When Ca substituting for La (Ca_La) in LaCuO3 (space group Ama2) (1 out of 8) is calculated with DFT (r2SCAN), the net spin moment of the cell is 1 μB and the largest spin moment on one atom is 0.406 μB.
When Ti substituting for Al (Ti_Al) (site 1 of 2) in InAl2As3 (space group Cc) (1 out of 12) is calculated with r²SCAN+rVV10, the net spin moment of the cell is 1 μB and the largest spin moment on one atom is 0.848 μB.
When a neutral Se vacancy (site 3 of 4) in RbCrSnSe4 (space group Pm) (28-atom cell) is calculated with r²SCAN+rVV10, the net spin moment of the cell is 12 μB and the largest spin moment on one atom is 3.097 μB.
When Ge substituting for N (next to 1 C) in CuC2N3 (space group Cmcm) (1 in 24) is calculated with DFT (r2SCAN), the net spin moment of the cell is 1 μB and the largest spin moment on one atom is 0.096 μB.
When Co substituting for Fe (Co_Fe) in SrAcFeO4 (space group I4mm) (1 out of 5) is calculated with hybrid DFT (HSE06), the net spin moment of the cell is 20 μB and the largest spin moment on one atom is 4.092 μB.
When the neutral Li self-interstitial (Li_i) in LiCrS2 (space group C2/m) (supercell of 32 atoms) is calculated with DFT (r2SCAN) (remark: doubtful), the net spin moment of the cell is 0.156 μB and the largest spin moment on one atom is 2.781 μB.
We ran r²SCAN+D3(BJ) on Cl substituting for O (site 4 of 6) in VO3 (space group C2/m) (1 in 24) and found that its net spin moment of the cell is 5 μB and its largest spin moment on one atom is 0.832 μB.
When Si substituting for N (Si_N) (site 3 of 4) in Sr2NbN3 (space group C2/c) (1 out of 12) is calculated with rev-vdW-DF2, the net spin moment of the cell is 1.004 μB and the largest spin moment on one atom is 0.189 μB.
We ran DFT (PBEsol) on Ru substituting for Cu in CuPN2 (space group I-42d) (25% Ru) (remark: doubtful: the moment doesn't fit the electron count, so bands are partly filled on this k-mesh) and found that its net spin moment of the cell is 0.618 μB and its largest spin moment on one atom is 0.313 μB.
When a neutral vacant F site (Va_F) (3-fold site) in V2OF4 (space group P-1) (supercell of 28 atoms) is calculated with r²SCAN+D3(BJ), the net spin moment of the cell is 17 μB and the largest spin moment on one atom is 1.727 μB.
We ran DFT (PBEsol) on Hf substituting for Ba in rock-salt BaO (space group Fm-3m) (1 in 16) (remark: doubtful) and found that its net spin moment of the cell is 0.444 μB and its largest spin moment on one atom is 0.013 μB.
When a neutral Mg interstitial in Mg2Cd4S5Se (space group Cm) (36-atom cell) is calculated with DFT (PBEsol) (remark: doubtful), the net spin moment of the cell is 0.241 μB and the largest spin moment on one atom is 0.069 μB.
We ran DFT (PBEsol) on a neutral vacant Cl site (Va_Cl) in K2SCl6 (space group Fm-3m) (supercell of 36 atoms) and found that its net spin moment of the cell is 0.999 μB and its largest spin moment on one atom is 0.346 μB.
We ran HSE06+D3(BJ) on Br substituting for Se (Br_Se) (site 3 of 4) in In8Te3Se4S (space group P3m1) (1 out of 12) (remark: doubtful) and found that its net spin moment of the cell is 0.500 μB and its largest spin moment on one atom is 0.026 μB.
When Re substituting for Si in diamond cubic Si (space group Fd-3m) (1 in 32) is calculated with DFT (r2SCAN), the net spin moment of the cell is 1.001 μB and the largest spin moment on one atom is 0.771 μB.
When a neutral vacant Ba site (Va_Ba) (site 2 of 2) in BaO2 (space group Cmce) (supercell of 24 atoms) is calculated with r²SCAN+D3(BJ)-ATM, the net spin moment of the cell is 2 μB and the largest spin moment on one atom is 0.212 μB.
When As substituting for S (As_S) (next to 3 Ca and 3 Sb) in Ca3Sb2S4Te2 (space group R-3m) (1 out of 16) is calculated with r²SCAN+D3(BJ), the net spin moment of the cell is 1 μB and the largest spin moment on one atom is 0.195 μB.
When a neutral Ca vacancy in Ca4Sb2S (space group I-42d) (28-atom cell) is calculated with r²SCAN+D3(BJ)-ATM (remark: doubtful), the net spin moment of the cell is 0.446 μB and the largest spin moment on one atom is 0.189 μB.
We ran DFT (r2SCAN) on a neutral Cs vacancy (10-fold site) in Cs3PdH5 (space group P4/mbm) (36-atom cell) (remark: doubtful) and found that its net spin moment of the cell is 1 μB.
When Nb substituting for Sn (Nb_Sn) in MgGa2SnN4 (space group I-42m) (1 out of 4) is calculated with hybrid DFT (HSE06) (remark: doubtful), the net spin moment of the cell is 0.500 μB and the largest spin moment on one atom is 0.360 μB.
When a neutral Ag-on-Sr antisite in Sr2AgAuO4 (space group C2/m) (24-atom cell) is calculated with DFT (PBEsol) (remark: doubtful: the moment doesn't fit the electron count, so bands are partly filled on this k-mesh), the net spin moment of the cell is 0.680 μB and the largest spin moment on one atom is 0.162 μB.
When neutral Zn on the Te site (Zn_Te) (site 2 of 6) in Cd3Zn5Te8 (space group Pmm2) (supercell of 32 atoms) is calculated with DD-RSH-CAM (remark: doubtful), the net spin moment of the cell is 2 μB.
When Ru substituting for W in 2H-WS2 (space group P63/mmc) (1 in 8) is calculated with r²SCAN+D3(BJ), the net spin moment of the cell is 2.002 μB and the largest spin moment on one atom is 0.842 μB.
We ran mBEEF on Hg substituting for Ga (Hg_Ga) (site 2 of 6) in a sheet of Ga6Te5Se (1 out of 18) and found that its net spin moment of the cell is 1 μB and its largest spin moment on one atom is 0.113 μB.
We ran DFT (r2SCAN) on N substituting for O in BaB2GeO6 (space group R-3) (1 in 24) and found that its net spin moment of the cell is 1 μB and its largest spin moment on one atom is 0.507 μB.
We ran DFT (PBEsol) on a neutral vacant Zn site (Va_Zn) (site 2 of 7) in Zn7S6Se (space group R3m) (supercell of 42 atoms) (remark: doubtful: the moment doesn't fit the electron count, so bands are partly filled on this k-mesh) and found that its net spin moment of the cell is 0.792 μB and its largest spin moment on one atom is 0.095 μB.
We ran r²SCAN+rVV10 on a neutral H interstitial defect (H_i) in WMo2Se2Te4 (space group P-6m2) (supercell of 36 atoms) (remark: doubtful) and found that its net spin moment of the cell is 0.252 μB and its largest spin moment on one atom is 0.130 μB.
We ran DFT (PBEsol) on Ti substituting for Y (Ti_Y) in γ-Y2Si2O7 (1 out of 8) (remark: doubtful: the cell isn't fully relaxed) and found that its net spin moment of the cell is 1 μB and its largest spin moment on one atom is 0.713 μB.
When In substituting for Pb (In_Pb) (site 1 of 2) in Pb3SnO6 (space group R-3) (8.33% In substitution) is calculated with hybrid DFT (HSE06) (remark: doubtful), the net spin moment of the cell is 1 μB.
We ran SOGGA on Fe substituting for Pt (site 2 of 2) in a sheet of HfPt3Se8 (1 in 9) (remark: doubtful: the moment doesn't fit the electron count, so bands are partly filled on this k-mesh) and found that its net spin moment of the cell is 1.695 μB and its largest spin moment on one atom is 1.407 μB.
We ran DFT (r2SCAN) on Se substituting for Sb in K2AgSb (space group Cmcm) (12.5% Se) (remark: doubtful) and found that its net spin moment of the cell is 0.245 μB and its largest spin moment on one atom is 0.009 μB.
We ran mBJ on Mg substituting for Si (Mg_Si) in CuSiO3 (space group Pmma) (25% Mg substitution) (remark: not the ground state) and found that its net spin moment of the cell is 2 μB and its largest spin moment on one atom is 0.560 μB.